Calculated properties

CLa6P2S3 (C2/m) was studied in r2SCAN+rVV10, where its mean interband ε2 from 800 to 2500 nm equals 2.1.
BiPdPt2 (Imma) was studied in r2SCAN, where its mean interband ε2 from 800 to 2500 nm equals 41.
Ba2In2Al (C2/m) was studied in r2SCAN, where its mean interband ε2 from 800 to 2500 nm equals 22.
Within r2SCAN, Ga2Ni4Ti3 (P-3m1) is found to have a mean interband ε2 from 800 to 2500 nm of 40.
Within r2SCAN, BiRh (Pnma) is found to have a mean interband ε2 from 800 to 2500 nm of 35.
Within r2SCAN+rVV10, Mo6SrTe8 (R-3) is found to have a mean interband ε2 from 800 to 2500 nm of 7.5.
Nb2AuSn (I4/mmm) was studied in r2SCAN, where its mean interband ε2 from 800 to 2500 nm equals 33.
CaIn2Ni (Cmcm) was studied in r2SCAN, where its mean interband ε2 from 800 to 2500 nm equals 27.
Within r2SCAN, PrAgSn (P63mc) is found to have a mean interband ε2 from 800 to 2500 nm of 16.
Within r2SCAN, GeNiRhZn (I-4m2) is found to have a mean interband ε2 from 800 to 2500 nm of 21.
Within r2SCAN, C3Sn4Y10 (I4/mmm) is found to have a mean interband ε2 from 800 to 2500 nm of 15.
Within r2SCAN, CaIr2TaTi (I-4m2) is found to have a mean interband ε2 from 800 to 2500 nm of 26.
Cr5Mo3 (Cmmm) was studied in r2SCAN, where its mean interband ε2 from 800 to 2500 nm equals 25.
AuNi2Rh (P4/mmm) was studied in r2SCAN, where its mean interband ε2 from 800 to 2500 nm equals 60.
Within r2SCAN, Ag4AlAu4 (I4/mmm) is found to have a mean interband ε2 from 800 to 2500 nm of 33.
Within r2SCAN, UNi2Al3 (P6/mmm) is found to have a mean interband ε2 from 800 to 2500 nm of 39.
Within r2SCAN, AlLa2Li3Sn4 (P-4m2) is found to have a mean interband ε2 from 800 to 2500 nm of 20.
Fe5Ir2Rh (I4/mmm) was studied in r2SCAN, where its mean interband ε2 from 800 to 2500 nm equals 43.
Pt9Y2Zr (P4/mmm) was studied in r2SCAN, where its mean interband ε2 from 800 to 2500 nm equals 15.
PrPtSb (P63mc) was studied in r2SCAN, where its mean interband ε2 from 800 to 2500 nm equals 20.
Within r2SCAN, Al6AuSi4Sr2 (R-3m) is found to have a mean interband ε2 from 800 to 2500 nm of 9.6.
Within r2SCAN, MnRuGe (P-62m) is found to have a mean interband ε2 from 800 to 2500 nm of 15.
LaRh2Sn2 (I4/mmm) was studied in r2SCAN, where its mean interband ε2 from 800 to 2500 nm equals 27.
Within r2SCAN, La2Pd2GeP (P-6m2) is found to have a mean interband ε2 from 800 to 2500 nm of 22.
B2CrTi (Amm2) was studied in r2SCAN, where its mean interband ε2 from 800 to 2500 nm equals 49.
BaMg6Tl2 (P4/mmm) was studied in r2SCAN, where its mean interband ε2 from 800 to 2500 nm equals 41.
Within r2SCAN, P2Pd2Zr (P-3m1) is found to have a mean interband ε2 from 800 to 2500 nm of 12.
Al6BaCu (P4/mmm) was studied in r2SCAN, where its mean interband ε2 from 800 to 2500 nm equals 29.
Au2HfPt (Pmmn) was studied in r2SCAN, where its mean interband ε2 from 800 to 2500 nm equals 25.
Within r2SCAN, Hf3Pd12Zn (P4/mmm) is found to have a mean interband ε2 from 800 to 2500 nm of 16.
Hf3Re2Zn (P4/mmm) was studied in r2SCAN, where its mean interband ε2 from 800 to 2500 nm equals 22.
AgY5Zn4 (P4/mmm) was studied in r2SCAN, where its mean interband ε2 from 800 to 2500 nm equals 22.